Calculated properties

compound; system; functional; remark; detachment energy of one atom to an isolated adatom [eV]
3-atom Ti nucleus on a substrate-free MoS₂ monolayer with one S vacancy for every 16 top S sites; most stable structure located, not reacted with the substrate; rev-vdW-DF2; "the same calculation in r2SCAN+rVV10 missed its lab check; each separated part has a vacancy of its own; rests on an intact structure that is metastable against reacting with the surface; the flat form isn't level"; -1.78